MgSnO₂ (Pm, monoclinic), 1.5 GPa | LDA | computed smallest direct gap: 1.591 eV